| crystal | symmetry | functional | formation energy [eV/atom] |
|---|---|---|---|
| Sc6MoO12 | R-3, No. 148 | DFT-HSE06 | -3.34 |
| CuPtTe4 | P2/m | r²SCAN+rVV10 | -0.22 |